Computed values

With r2SCAN+rVV10, we obtain for amorphous Zn67Ge25In8 oxide (remark: a learned potential made the glass) a harmonic specific heat at 500 K of 0.558 J/(g K) and a harmonic specific heat at 600 K of 0.576 J/(g K).